Compound & Space group & Case & experiment & Functional & Remark & Result \\
\hline
BaYNO & Pca2$_{1}$ & - & - & PBEsol & - & lowest optical phonon at the zone centre (negative if imaginary) 41.02 cm⁻¹ \\
CsRbIn$_{2}$As$_{2}$O & Cm & - & - & rSCAN & doubtful: it includes the strain energy of another functional's geometry & energy of mixing from Cs2In2As2O and Rb2In2As2O in the C2/m structure 2.852 meV/atom \\
TiCoSi & P-62m & Cd substituting for Co, 1 in 9 & - & r2SCAN & - & substitution energy 2.16 eV \\
(11$\bar{2}$0)-oriented BaMg$_{2}$Zn$_{2}$Ge$_{2}$ surface & R$\bar{3}$m & 11.2-Å-thick slab & - & r2SCAN & - & mean distance to the nearest neighbour 2.743 Å; distance between the film's outermost nuclei 9.374 Å; shortest distance between two atoms 2.511 Å \\
MgAg2SnSe4 & I-42m & - & - & TASK & - & computed widest gap near the Fermi level 1.023 eV; computed gap between filled and empty levels 1.023 eV \\
YPt3As & I4mm & (100) surface, 4.0 Å film & - & r2SCAN+SOC & - & surface energy 1.29 J/m2 \\
BaSrIr$_{4}$CuSb$_{3}$ & I2$_{1}$2$_{1}$2$_{1}$ & - & - & TM & doubtful: it includes the strain energy of another functional's geometry & energy of formation -0.37 eV/atom \\
Ag$_{2}$CuAl$_{4}$ & Imm2 & neutral vacant Al site (VAl) (next to 2 Ag and 10 Al), 35-atom simulation cell & - & rev-vdW-DF2 & - & density of states within about 0.4 eV of the Fermi level 0.333 states/eV per atom \\
Ba6PtNi & P-31c & Co substituting for Pt, 1 in 4 & - & LDA & - & density of states within about 0.4 eV of the Fermi level 0.754 states/eV per atom \\
Ti5AuIn4 & P4/mmm & (110) surface, 8.3 Å film & - & r2SCAN & - & surface energy 1.40 J/m2 \\
LaRhIn & P-62m & (10-10) surface, 19.6 Å film & - & MS0 & doubtful: it includes the strain energy of another functional's geometry & surface energy 1.06 J/m2 \\
(001)-oriented TaNb$_{2}$ surface & I4/mmm & 14.8-Å-thick slab & - & PBEsol & - & work function 3.77 eV \\
Sr$_{2}$Mg$_{4}$Sn$_{3}$Bi & P$\bar{4}$m2 & neutral vacant Mg site (VMg) (site 2 of 3), 30-atom simulation cell & - & HSEsol & doubtful & density of states within about 0.4 eV of the Fermi level 0.244 states/eV per atom \\
Mg2HgZnS4 & P3m1 & - & - & r2SCAN & - & hole mass (harmonic mean over directions) 0.507 m_e \\
(100)-oriented HfTi$_{2}$SiO$_{8}$ surface & Cmm2 & 9.6-Å-thick slab & - & HSE06 & - & mean distance to the nearest neighbour 1.804 Å; distance between the film's outermost nuclei 8.959 Å; shortest distance between two atoms 1.691 Å \\
Na4NpO5 & I4/m & F substituting for O (6-fold site), 1 in 15 & - & HSE06 & - & computed gap between filled and empty levels 0.987 eV; net spin moment of the cell 4 μB; largest spin moment on one atom 1.717 μB \\
YAP (yttrium orthoaluminate) & - & (001) slab, 7.7-Å-thick slab & - & BEEF-vdW & - & electron affinity 3.22 eV \\
Pt$_{4}$AgZn$_{5}$ & P4/mmm & - & - & OFR2 & - & density of states within about 0.4 eV of the Fermi level 0.242 states/eV per atom \\
(11$\bar{2}$0)-oriented Mn$_{4}$NiAuN$_{2}$ surface & P$\bar{6}$m2 & 5.6-Å-thick slab & - & HSE06 & - & computed band gap 0.00 eV \\
lead selenide & P6$_{3}$/mmc & - & PbSe (Fm-3m): Poisson's ratio = 0.29 (300 K, from measured sound speeds, ultrasonic pulse-echo), longitudinal speed of sound = 3.2 km/s (300 K, ultrasonic pulse-echo), transverse speed of sound = 1750 m/s, or 1.75 km/s (300 K, ultrasonic pulse-echo); PbSe (cubic, Fm-3m): Debye temperature = 138 K (single crystal) & PBEsol & - & elastic constant C44 40.06 GPa; Poisson's ratio (Hill average) 0.303; longitudinal speed of sound in a polycrystal 3.178 km/s; transverse speed of sound in a polycrystal 1.691 km/s; elastic Debye temperature 183.5 K \\
Mg9La16Y2 & C2/m & close pair & - & r2SCAN+SOC & - & density of states within about 0.4 eV of the Fermi level 1.152 states/eV per atom \\
BaMgSe$_{2}$O$_{8}$ & R$\bar{3}$ & - & - & r2SCAN & - & density 4.504 g/cm³; mean distance to the nearest neighbour 1.796 Å; lattice constant a 5.044 Å; lattice constant c 22.47 Å; mean distance from Se to its 4 nearest neighbours 1.654 Å \\
TiW2Mn & F-43m & (110) surface, 10.8 Å film & - & optB86b-vdW & doubtful: it includes the strain energy of another functional's geometry & surface energy 3.21 J/m2 \\
(010)-oriented Zn$_{3}$SSe$_{2}$ surface & Cc & 17.6-Å-thick slab & - & HSE06 & - & mean distance to the nearest neighbour 2.367 Å; distance between the film's outermost nuclei 16.23 Å; shortest distance between two atoms 2.272 Å \\